First-principles data

Formula	Space group	Functional	Result
orthorhombic Rh5Ge3	Pbam, #55	r2SCAN	interband contribution to ε2 at 3 eV 12; interband contribution to ε2 at 5 eV 9.9
monoclinic In4Ag2Cu	C2/m, #12	r2SCAN	DOS(EF) 0.36 per eV per atom
orthorhombic FeCuPb2Sr2O6	Pmc21, #26	r2SCAN	average iron spin moment with its induced spin polarisation included 4.74 Bohr magnetons
tetragonal Ru3MnZr4	P4/mmm, #123	r2SCAN	crystallographic density Dx 8.53 g/cm3
hexagonal Nb5Ge3B	P63/mcm, #193	r2SCAN	mean imaginary dielectric constant ε₂ due to interband transitions at wavelengths of 800 to 2500 nm 44
orthorhombic CoFe5Ta6	Immm, #71	r2SCAN	electric field gradient Vzz at Co 0.35 ×10²¹ V/m²; asymmetry parameter η of the Co EFG tensor 0.14; magnitude of CQ(Co) 3.59 MHz; highest pure quadrupole resonance frequency of cobalt 0.767 MHz
orthorhombic In2NiDy	Cmcm, #63	r2SCAN	spectral reflectance R(λ) at 450 nm 46 %; spectral reflectance R(λ) at 550 nm 52 %; spectral reflectance R(λ) at 633 nm 53 %; spectral reflectance R(λ) at 650 nm 54 %
YIrPdIn	F-43m	r2SCAN	400–700 nm absorption cross section per volume of a sphere in water in the small-particle limit 23 μm²/μm³; 700–1350 nm absorption cross section per volume of a sphere in water in the small-particle limit 5.7 μm²/μm³
1T-rhodium ditelluride	-	r²SCAN+rVV10	400–700 nm absorption cross section per volume of a sphere in water in the small-particle limit 15 μm²/μm³; 700–1350 nm absorption cross section per volume of a sphere in water in the small-particle limit 6.3 μm²/μm³
rhombohedral ZnYAsS	R-3m, #166	HSE06	calculated Eg 0.95 eV
hexagonal ZnAuHf	P63/mmc, #194	r2SCAN	spectral width of the hyperbolic regime 0.00 eV; mean imaginary dielectric constant ε₂ due to interband transitions at wavelengths of 800 to 2500 nm 23
monoclinic CrTlRb2Br6	P21/c, #14	r²SCAN+U+rVV10	electric field gradient Vzz at Rb -1.88 ×10²¹ V/m²; asymmetry parameter η of the Rb EFG tensor 0.19; magnitude of CQ(Rb) 6.06 MHz; highest pure quadrupole resonance frequency of rubidium 3.05 MHz; electric field gradient Vzz at Tl 2.34 ×10²¹ V/m²; asymmetry parameter η of the Tl EFG tensor 0.54